Simulation summary

| compound | space group | method | average nearest-neighbor distance at the 6-coordinate La site [Å] |
|---|---|---|---|
| Sr₂LaYAg₂Se₆ | Cm, #8 | GGA-PBEsol | 2.962 |
| SrCuLaSe3 | P21/m | r²SCAN | 3.003 |
| K₂AcLaSe₄ | P2/m, #10 | r²SCAN | 3.053 |
| La2Se3 | C2/m | r²SCAN | 3.028 |
| Na₂LaScSeS₃ | Pm, #6 | r²SCAN | 2.875 |
| Rb₂InLaS₄ | P2/m, #10 | r²SCAN | 2.888 |